Calculated properties

Fe3Cl8 [P1] was studied in r2SCAN, where its energy of bipolar splitting equals 0.76 eV.